Calculated properties

formula & space group & case & theory & remark & result \\
\hline
ordered ZnSn₀.₅Ge₀.₅O₃ & R3, rhombohedral & biaxially strained by +1.5% in the (10-10) plane, cell otherwise fixed & GGA-PBE & doubtful & hole mass (harmonic mean over directions) 2.726 m_e \\
Al1 Ga1 O4 Zn1 & Imma, orthorhombic & +1.2% biaxial strain parallel to (001) & PBE+D3(BJ) & doubtful & hole mass (harmonic mean over directions) 1.535 m_e \\
BaGeF4 & P4/nmm & - & r2SCAN+rVV10 & - & hole mass (harmonic mean over directions) 1.944 m_e \\
ordered Sc₀.₂₅In₀.₇₅N & Pm, monoclinic & - & DFT-LDA & - & hole mass (harmonic mean over directions) 0.314 m_e \\
ordered In₀.₇₅Ga₀.₂₅Te₀.₂₅Se₀.₇₅ & Cm, monoclinic & - & optB86b-vdW & doubtful: the gap is so narrow that the bands may be inverted & hole mass (harmonic mean over directions) 0.085 m_e \\
ordered CuGa₀.₅Al₀.₅O₂ & P-3m1, trigonal & -1% biaxial strain parallel to (0001) & r²SCAN & doubtful & hole mass (harmonic mean over directions) 2.120 m_e \\
ordered NaCl₀.₈Br₀.₂ & R-3m, rhombohedral & +2.4% biaxial strain parallel to (0001) & DFT-LDA & - & hole mass (harmonic mean over directions) 1.224 m_e; energy relative to the unstrained cell 3.627 meV/atom; mean in-plane stress, positive in tension 1.089 GPa \\
Bi1 Ga1 In2 Se6 & R3, rhombohedral & - & PBE+D3(BJ) & - & hole mass (harmonic mean over directions) 0.565 m_e \\
SnSiO4 & Pc & -2% biaxial strain in the (001) plane & r²SCAN & doubtful & hole mass (harmonic mean over directions) 5.598 m_e \\
spinel CdIn2O4 & Fd-3m & +1.5% biaxial strain in the (110) plane & GGA-PBE & doubtful & hole mass (harmonic mean over directions) 2.752 m_e \\
cubic perovskite CaZrO₃ & - & under 1.5 GPa & r²SCAN & doubtful & hole mass (harmonic mean over directions) 1.282 m_e \\
Ag2CO3 & P21/m & +2.4% shear strain between [100] and [010] & PBE+D3 & doubtful & hole mass (harmonic mean over directions) 1.145 m_e \\